First-principles data

r2SCAN meta-GGA gives SnSi5Ge6 in No. 5 (remark: doubtful) an electron effective mass m* of 0.27 m0. DFT (PBE) gives beta-K2CO3 an electron effective mass m* of 0.60 m0.